Computed values

crystal & space group & case & functional & remark & calculated band gap at 0% tensile strain (highest occupied to lowest unoccupied level, zero if the solute adds carriers) [eV] & calculated band gap at 1% tensile strain (highest occupied to lowest unoccupied level, zero if the solute adds carriers) [eV] & calculated band gap at 2.5% tensile strain (highest occupied to lowest unoccupied level, zero if the solute adds carriers) [eV] & calculated band gap at 5% tensile strain (highest occupied to lowest unoccupied level, zero if the solute adds carriers) [eV] & calculated band gap at 7.5% tensile strain (highest occupied to lowest unoccupied level, zero if the solute adds carriers) [eV] & calculated band gap at 10% tensile strain (highest occupied to lowest unoccupied level, zero if the solute adds carriers) [eV] \\
\hline
Si & Fd-3m & ordered alloy with Al on 1 of 16 Si sites, neutral Si15Al cell of symmetry F-43m, in tension along [111], other stresses relaxed & r2SCAN meta-GGA & on a k-mesh that may miss the band edges & 0.00 & 0.00 & 0.00 & 0.00 & 0.00 & 0.00 \\